Compound; Space group; Method; Shear modulus μ [GPa]; E [GPa]
Rb₂In₃; I4/mmm; r2SCAN+rVV10; 13; 33